DFT results

At the DFT-r2SCAN level, the (001) face of TiO2 in P2_1/m shows a surface energy of 0.65 J/m². In the lab, TiO2 (rutile, P42/mnm) shows a mean surface energy of 2.2 J/m² (calorimetry). At the r²SCAN+rVV10 level, the (100) face of PdBi2 in Pa-3 shows a surface energy of 0.62 J/m². According to DFT-r2SCAN, the (101) face of Ta2NiRhBe2 in Cmcm (non-spin-polarized) has a surface energy of 2.54 J/m². According to DFT-r2SCAN, the (10-12) face of Zn2ScGaO5 in P6_3/mmc has a surface energy of 1.39 J/m². At the r²SCAN+rVV10 level, the (213) face of LiPt2Al in I4/mmm shows a surface energy of 1.90 J/m². According to DFT-r2SCAN, the (131) surface of Ba2PtAu2 in Cmce (remark: perhaps lowered by a distortion) has a surface energy of 0.52 J/m². At the DFT-r2SCAN level, the (116) face of FeRh2Zn in I4/mmm shows a surface energy of 2.25 J/m². At the DFT-r2SCAN level, the (001) surface of Zr4W3Re5 in Pm shows a surface energy of 2.88 J/m². At the DFT-r2SCAN level, the (110) surface of SmCoGe2 in Cmcm (no spin) shows a surface energy of 1.32 J/m². At the DFT-r2SCAN level, the (133) face of MoIrPt7 in Fmm2 shows a surface energy of 1.93 J/m². At the r²SCAN+rVV10 level, the (0001) face of Bi2S3 in R-3m shows a surface energy of 0.14 J/m². According to r²SCAN+rVV10, the (2-1-11) face of Sc7Zr2N6 in P-31m has a surface energy of 1.92 J/m². According to r²SCAN+U, the (001) face of MoO3 in Pnma has a surface energy of 0.26 J/m². According to DFT-r2SCAN, the (310) face of LuSc2WRu4 in P4/mmm has a surface energy of 2.46 J/m². At the DFT-r2SCAN level, the (110) face of KTl3Cr2V2F12 in P-4m2 (remark: may be polar) shows a surface energy of 0.54 J/m². At the DFT-r2SCAN level, the (100) face of Au5Al6O12 in P2/m shows a surface energy of 1.06 J/m². At the DFT-r2SCAN level, the (113) face of TaW7 in P4/mmm shows a surface energy of 3.82 J/m². At the DFT-r2SCAN level, the (0001) face of LiTaIr3 in R-3m shows a surface energy of 0.73 J/m². According to r²SCAN+rVV10, the (102) face of Cu4Ga3AlTe8 in P-4 has a surface energy of 0.55 J/m². According to DFT-r2SCAN, the (100) face of Sr3CaTa2O9 in P2_1/c (remark: perhaps lowered by a distortion) has a surface energy of 1.27 J/m². At the DFT-r2SCAN level, the (01-12) face of BaGdO2 in R-3m shows a surface energy of 0.55 J/m². According to r²SCAN+rVV10, the (211) face of ZnAl2SnAs4 in I-42m has a surface energy of 0.99 J/m². According to DFT-r2SCAN, the (210) face of ErScNi in Pm (non-spin-polarized) has a surface energy of 1.35 J/m². At the DFT-r2SCAN level, the (115) face of Be2Ga2Al4O11 in C2/c shows a surface energy of 1.60 J/m². According to DFT-r2SCAN, the (111) surface of Cd23PtSe24 in C2/m has a surface energy of 0.40 J/m². According to DFT-r2SCAN, the (01-18) face of CuSc2Hf2N5 in R-3m has a surface energy of 1.45 J/m². At the DFT-r2SCAN level, the (01-11) face of CsSc4SnO2Te2 in P-3m1 shows a surface energy of 0.13 J/m². According to DFT-r2SCAN, the (010) face of Zn2AlSiPSe4 in C222_1 has a surface energy of 0.49 J/m². According to DFT-r2SCAN, the (100) face of NaGdTiO4 in Pbcm has a surface energy of 0.46 J/m². At the DFT-r2SCAN level, the (001) surface of TiPd4In3 in Pmmn shows a surface energy of 0.75 J/m². At the DFT-r2SCAN level, the (001) surface of SrSc3InO2 in P4/nmm shows a surface energy of 0.37 J/m². According to DFT-r2SCAN, the (131) face of Na5In2Ga3O10 in C2/m has a surface energy of 0.95 J/m².